Within PW6B95-D3(BJ)//ωB97X-D3(BJ), an intermediate of the gas-phase reaction Hf(CH3O)(MeCp)2(CH3) + cyclo[NHSiH2NHSiH2] → Hf(NHSiH2NHSiH2OCH3)(MeCp)2(CH3) (singlet, with both the old and the new bonds; second reactant: a molecular model of a silazane ring of two Si; surface modeled: silicon nitride) (remark: not checked against measurements; a structure keeps a stray imaginary mode) is found to have a relative enthalpy at 298 K (vs. separated reactants) of -72.5 kJ mol⁻¹.
Within RPBE//rev-vdW-DF2, SiBr2Cl2* on Si-terminated t-WSi2(112) (remark: the same calculation in rev-vdW-DF2 missed its lab check) is found to have an E_ad (negative = bound) of 0.26 eV and a formation energy relative to HCl(g), SiH4(g), HBr(g) and H2(g) of -2.42 eV.
(Al, F) co-doped rutile TiO2 with 1 Al replacing Ti and 1 F replacing O in 8 formula units (lowest arrangement found, (110) film clamped to the lattice of RuO2, space group Cm) was studied in r2SCAN+rVV10 (remark: not checked against measurements), where its calculated energy gap equals 2.49 eV.
The reaction Si-CH3 + H2O → Si-OH + CH4 of one molecule with one Si-CH3 bond in porous organosilicate glass (SiCOH) with two methyl groups to three Si (modelled as Si27C18O45H54) (at one 1.84 Å bond picked as typical, with the attacked Si bonded to 3 O and 1 C, and the leaving C to 3 H and 1 Si at angles of 111°, 111° and 111° to the bond) was studied in PBE0-D3(BJ) on r2SCAN+rVV10 geometries (remark: not checked against measurements; the glass is a bond-switching model), where its initial-state energy (molecule next to the bond) referenced to the free gas and the bare glass equals -0.41 eV.
An H atom (neighbours Ga at 1.84 Å (which has 3 O), Ga at 1.87 Å (3 O), Zn at 2.01 Å (4 O); nearest O at 2.80 and 2.80 Å) at an O vacancy holding one H (charge +1; as H on metal; the missing O was bonded to 2 Ga and 1 Zn; nearest metals Zn at 1.9 Å, Ga at 1.9 Å, Ga at 1.9 Å, Ga at 3.2 Å and Ga at 3.4 Å) in amorphous 1:1:4 indium-gallium-zinc oxide was studied in LAK on r2SCAN geometries (remark: such values missed their lab check, which had only other elements; a learned potential made the glass), where its quadrupolar coupling C_Q(²H) equals -0.037 MHz and its EFG asymmetry parameter η equals 0.80.
Within PBEsol on HSE06 geometries, C on the O site in polar orthorhombic hafnium(IV) oxide (space group Pca21, #29) (charge -1, spin 1/2, on the O site with 4 Hf at a mean 2.18 Å, about C1 symmetry, nucleus: O with 4 Hf at 2.14 to 2.25 Å, 2.52 Å from the atom with the most spin) (remark: the electron may be partly the host's own) is found to have a ¹⁷O Fermi contact term of -23.8 MHz, an anisotropic ¹⁷O hyperfine coupling constant b (A∥ = a + 2b) of -10.6 MHz, a ¹⁷O NQCC of 1.10 MHz and a Voronoi atomic spin population ρ of 0.072 electrons.
Interstitial Ru in alpha-Al2O3 (space group R-3c) (net spin 1 μB at charge +1 and 2 μB at charge 0) was studied in DD-r2SCAN (remark: the spin is unsure), where its ΔQ (+1/0) equals 1.60 amu^½ Å and its largest single-atom relaxation between charge states +1 and 0 equals 0.14 Å.
Within r²SCAN, wurtzite AlN alloyed with Zn and Zr at 16.7% and 16.7% of the cation sites, respectively ((0001) film at -1% biaxial strain, one quasi-random Al32Zn8Zr8N48 cell, single domain) (remark: the same calculation in r2SCAN+rVV10 missed its lab check) is found to have an effective piezoelectric coefficient d33,f of a clamped film along the film normal of 6.06 pm/V.